Simulation summary

We ran HSE06 on Ta₃IrRh₂ (1 0 1) in No. 123 (t_film = 11.0 Å) (remark: doubtful: it includes the strain energy of another functional's geometry) and found that its γ_surf is 2.8 J/m².

We ran HSE06 on lithium ozonide (1 0 0) in No. 44 (t_film = 5.4 Å) (remark: doubtful: it includes the strain energy of another functional's geometry) and found that its γ_surf is 0.1 J/m².

When PtTe2 in C2/m is calculated with rVV10, the mean interlayer distance is 5.970 Å.

We ran PBEsol on Mn₆SiGe in No. 123 (remark: doubtful) and found that its N(E) within ~0.4 eV of E_F is 0.881 states/eV per atom, its spin polarization near the Fermi level is 71.80 %, its maximum local spin moment is 2.465 μ_B and its excess enthalpy over a mechanical mixture of Fm3̄m Mn₃Ge and Fm3̄m Mn₃Si is 2.891 meV/atom.

We ran PBEsol on the Zn_Al defect in Co₄PtNiAl₂ in No. 12 (1 in every 8 substituted) and found that its energy of substitution is 1.1 eV.

We ran r²SCAN+rVV10 on CaCrF₆ in No. 148 and found that its theoretical width of the largest electronic gap close to E_F is 1.811 eV and its theoretical highest occupied to lowest unoccupied eigenvalue gap is 0.683 eV.

When CaLa₅ (1 1 0) in No. 123 (t_film = 5.1 Å) is calculated with HSE06 (remark: doubtful: it includes the strain energy of another functional's geometry), the γ_surf is 0.6 J/m².

We ran PET-OMat-S (machine-learned potential) on RhNi₃Cu₃ in No. 8 and found that its cell volume per atom is 12 Å³/atom.